1. kyanite (Al2SiO5): r2SCAN+D3(BJ) calculated widest gap in the density of states around EF 6.720 eV, calculated occupied-unoccupied gap 6.720 eV [experiment: band gap = 9.4 eV (kyanite, 300 K, normal-incidence specular reflectance)]
2. CrRh5 (P-62m), (10-10) surface, 8.0 Å film: DFT-r2SCAN work function Φ 4.44 eV
3. RbMnO6I (No. 149), neutral O vacancy, 27-site supercell: DFT-r2SCAN net spin magnetization integrated over the cell 8.999 Bohr magnetons, highest spin magnetic moment among all atomic sites 2.801 Bohr magnetons
4. Zr3PdHg4 (I4/mmm): MACE-MPA-0 (machine-learned potential) bulk modulus B0 88 GPa
5. GaAl2As3 (Cmc21), (110) surface, 12.0 Å film: DFT (LDA) (remark: doubtful: it includes the strain energy of another functional's geometry) surface formation energy 0.76 J/m^2
6. Rb2AgCoCl6 (Fm-3m): DD-r2SCANH calculated widest gap in the density of states around EF 3.176 eV, calculated occupied-unoccupied gap 3.176 eV
7. LaRhCoAs2 (No. 129): DFT-PBEsol bulk modulus B0 151 GPa
8. La2IrGe3 (No. 191), substitutional Hf impurity at the La site (next to 12 Ge), substitution level 1/8: rev-vdW-DF2 energy of substitution 2.36 eV
9. Ba4Zn3Ge (No. 25): vdW-DF2 N(E) within ~0.4 eV of EF 0.926 states/eV per atom
10. Ca2MnI6 (R-3), sheet, 1 layer: DFT-HSE06 calculated bandgap 4.27 eV
11. Pd2Al (Pnma), Au substituting for Al, 1 in 8: DFT-HSE06 (remark: doubtful: it includes the strain energy of another functional's geometry) energy of substitution 2.70 eV
12. KZn4P3 (No. 166), (11-20) surface, 4.0 Å slab: DFT-HSE06 surface formation energy 0.44 J/m^2